Calculated properties

[PET-MAD-S 1.6 (machine-learned potential)] Co3Si (space group P63/mmc), +1.2% [0001] uniaxial strain: E_strained − E_unstrained = 1.697 meV/atom, uniaxial stress (tension positive) = 4.527 GPa
[DFT-HSE06] NaHSe (space group R3m): theoretical smallest valence-to-conduction band gap at the same k-point = 3.525 eV